First-principles data

Crystal  Space group  Case  Theory  Remark  Result
dissociative electron capture by gaseous CHFCl₂ to give CHFCl + Cl⁻  -  -  ωB97M-V//ωB97X-D3(BJ)  not checked against measurements  thermochemical reaction threshold ΔE(0 K) -0.13 eV
gaseous SO2H2  -  name: dihydridodioxosulfur  binary-encounter-Bethe (BEB) theory on Hartree-Fock orbitals with an ωB97M-V threshold  not checked against measurements  σ_ion (total, electron impact, 15 eV) 0.265 Å²; σ_ion (total, electron impact, 20 eV) 1.20 Å²; σ_ion (total, electron impact, 30 eV) 3.06 Å²; σ_ion (total, electron impact, 50 eV) 4.97 Å²; σ_ion (total, electron impact, 70 eV) 5.65 Å²; σ_ion (total, electron impact, 100 eV) 5.82 Å²
reaction RuO(dmbd)* → Ru(dmbd)* + O* on Ru(0001)  -  dmbd: 2,3-dimethylbutadiene  harmonic transition-state theory on RPBE//rev-vdW-DF2  -  log10 of the forward rate constant in s⁻¹ at 200 °C 12.0; log10 of the forward rate constant in s⁻¹ at 300 °C 12.1; log10 of the forward rate constant in s⁻¹ at 400 °C 12.1; 300 °C reverse rate constant per site at unit coverages, log10(k/s⁻¹) 5.8
atomic O adsorbed on Si-terminated MnP-type RhSi(011) (axes b < a < c)  -  -  rev-vdW-DF2  this method missed its lab check  E_f (vs. H₂O(g), H₂(g)) 0.15 eV
rhombohedral lanthanum aluminate  R3̄c  (N(O)–v(La)) defect complex, charge +2, C1 symmetry, local vibrational mode: the highest of 3 found about its light atoms  PBEsol at r2SCAN's lattice  its lab check passed, but had no case like this; the structure may be metastable in r2SCAN; further local modes may be missing  harm. freq. 1161 cm⁻¹
bare (100) face of TiN  -  reaction [C4H9S]* + HfCl4 → Cl* + [C4H9S]HfCl3 at a full inhibitor layer of butanethiol (bound by BuSH → C4H9S* + ½ H2; 5.6 per nm²), 1.78 nm² supercell  r2SCAN+rVV10  not checked against measurements; other bonds change too; the reference layer relaxed to a lower form  ΔE_r for non-interacting reactants going to non-interacting products 1.96 eV
transition state in the aqueous cleavage of the Al-O bond of Al(OH)F(H2O)-OAl(OH)2(H2O) (a cluster model of Al2O3) by acid hydrolysis with H3O⁺  -  3 further explicit waters, etchant at 1 mol/L, hydrolysis; at this point: Al-O breaks  ωB97M-V/SMD//B3LYP-D4  -  bond order (Wiberg) of the Al–O linkage to the departing fragment 0.09; IAO partial charge of the central Al 1.57 e; IAO atomic charge on the departing O atom -0.90 e
Ir(111)-(2×2) with 0.25 ML of O in fcc sites  -  surface O atom (bonded to Ir, and to C and Al of the adsorbate; 0.9 Å above the adsorbate-free surface's top heavy atom) beside reacted AlMe2(OiPr) (split into C4H10AlO (on Ir and O) and CH3 (on O)), areal coverage of 0.98 per square nanometer  r2SCAN on r2SCAN+rVV10 geometries  other products may be lower  ground-state QTAIM charge of O -1.26 e; net Bader charge of the core-ionized oxygen atom, core-hole charge included -0.78 e
free-standing ZrO₂ slab (parent phase: tetragonal P42/nmc, orientation: (110), cation layers: 6)  -  planes indexed in a 3.6 Å × 3.6 Å × 5.2 Å cell, 3 O → 2 N exchanges at a coverage of 1 per 26 Å² cell on each face  one-shot HSE06 on r2SCAN+rVV10 orbitals and geometries  not checked against measurements  energy of the parent bulk crystal relative to the bulk monoclinic (P21/c) phase 96.6 meV per cation
gallium nitride (GaN)  -  point defect Sr(Ga), best-case growth conditions for incorporation, μ_Sr = -1.27 eV and μ_Ga = -0.27 eV with the elemental standard states as zero  r2SCAN with HSE06 band edges + a polaron self-interaction correction  not converged with the cell's size; not checked against measurements  E_f(q = 0, E_F = E_VBM) 4.35 eV
shorted thin-film capacitor of wurtzite-structured AlN(0001) with O-terminated RuO₂(101) as top and bottom electrodes  -  t_FE = 8 cation layers, rutile RuO₂ strained to the FE lattice, monodomain  TASK on r2SCAN+rVV10 geometries  the same calculation in r2SCAN+rVV10 missed its lab check; an electrode reconstructed; an interface reacted; includes any change in the interface's bonding  change in the interfacial barrier E_C − E_F on ferroelectric switching (P away from minus toward the electrode) 1.47 eV
gaseous WO(OMe)  -  name: methoxooxotungsten  ωB97X-D3(BJ)  -  minimum W–O distance between central atom and ligand 1.703 angstrom; longest W–O distance from the central atom to a ligand 1.889 angstrom; O–W–O interatomic angle 147 degrees
amorphous TiO₂ film surface with an areal OH density of 4.1/nm²  -  reaction O-H* + Ru(PhEt)(Et-chd) → O-Ru(Et-chd)(PhEt·H)* (Ru(PhEt)(Et-chd) = (1-ethyl-1,4-cyclohexadiene)(ethylbenzene)ruthenium), 1.46 nm² surface unit cell, gas-phase pressure of 10 Pa  transition-state theory on optB88-vdW//r2SCAN+rVV10  r2SCAN+rVV10 missed its lab check on sticking probabilities; a higher saddle may lie on the way; a lower path may exist; crowded by its periodic images; one patch of a glass that a learned potential made; the saddle covers only part of the step; with estimated vibrations  log10 of the surface reaction rate constant relative to the adsorbed state, k in s⁻¹, T = 250 °C 0.6
hexagonal lanthanum oxide  -  (v(La)–Hᵢ) defect complex, ground-state structure at each charge state q  HSE06  the pair may not be bound; not checked against measurements  minimum eigenvalue of the elastic dipole tensor P(q = -4), electron chemical potential at the VBM (positive for a defect that expands the host) 10.3 eV; elastic dipole tensor, middle principal component, q = -4, E_F at VBM, positive if the defect expands the lattice 20.5 eV; largest principal value of the elastic dipole tensor in charge state -4 with the Fermi level at the VBM (positive for lattice expansion) 20.8 eV
vacuum-separated HfO₂ (001) slab containing 6 cation planes and constructed from the non-centrosymmetric orthorhombic structure (space group Pca2_1)  -  polar axis c, with 2 × (OH⁻ added on the positive face and H⁺ added on the negative face) per 26 Å² cell, faces named by its polarization as cut  r2SCAN+rVV10  not checked against measurements; the film left that phase as it relaxed, and what it became depends on the search; sensitive to the arrangement of H  vacuum level on the side the polarization points toward minus that on the opposite side 0.00 eV
interstitial O in amorphous In-Ga-Zn-O with an In:Ga:Zn atomic ratio of 5:1:6  -  at a site where it rests at charge 0 as a peroxide ion, with O bonded to In at 2.17 Å, Zn at 2.21 Å, In at 2.55 Å, and O bonded to In at 2.13 Å, In at 2.38 Å, In at 2.41 Å  r²SCAN  a learned potential made the glass; not checked against measurements, and a related check on crystals missed; the RPA puts such levels lower in energy; one site in one model; in a larger cell the conduction band may take its electrons  E_CBM - E(0/-2) 0.39 eV